Simulation summary

monoclinic Ba2ZnO3(001) surface [#15], 12.4 Å thick layer; PBEsol; surface formation energy: 0.8 J/m²
Nb2VSi6 [C222], (001) surface, 6.5 Å film; PET-OMat-S (machine-learned potential); surface formation energy: 1.9 J/m²
half-Heusler MnNiAs(110) surface, 10.0 Å thick layer; r2SCAN (remark: doubtful: it includes the strain energy of another functional's geometry); surface formation energy: 1.4 J/m²
hexagonal CoFe(11-20) surface [#187], 8.6 Å thick layer; r2SCAN (remark: doubtful); surface formation energy: 3.7 J/m²